Simulation summary

We ran PBEsol0 on Al4As2PSb (Cm) (remark: doubtful: it includes the strain energy of another functional's geometry) and found that its energy of mixing from Al4As3Sb and Al4P3Sb in the Cm structure is 6.259 meV/atom.